C<sub>8</sub>H<sub>6</sub>O<sub>2</sub>N<sub>2</sub>S<sub>4</sub> in P-1 | r2SCAN+rVV10 | average C Bader charge: 0.40 e | average H Bader charge: 0.08 e | average O Bader charge: -1.19 e | average N Bader charge: -1.29 e | average S Bader charge: 0.31 e
Sr<sub>4</sub>GaTaO<sub>8</sub> in Cmmm | r2SCAN shifted to the HSE06 gap | long-wavelength refractive index: 1.92 | optical permittivity ε<sub>opt</sub>: 3.69 | 589 nm refractive index: 1.96 | long-wavelength birefringence: 0.004 | birefringence at 589 nm: 0.002 | V<sub>d</sub>: 39
HfNiZn in P-62m | r2SCAN | shear modulus G: 50.7 GPa | Young's modulus of elasticity: 137 GPa | transverse contraction ratio: 0.35 | ρ<sub>calc</sub>: 11.2 g/cm^3 | B: 154 GPa | universal anisotropy factor A<sub>U</sub>: 1.7
CaNi<sub>5</sub>Ga<sub>7</sub> in Imm2 | r2SCAN | Ni 3d orbital occupancy per atom: 8.9 | normalized first moment of the occupied Ni 3d projected density of states about E<sub>F</sub>: -2.00 eV | Ga 4s orbital occupancy per atom: 1.1 | normalized first moment of the occupied Ga 4s projected density of states about E<sub>F</sub>: -6.76 eV | Ga 4p orbital occupancy per atom: 2.3 | normalized first moment of the occupied Ga 4p projected density of states about E<sub>F</sub>: -3.97 eV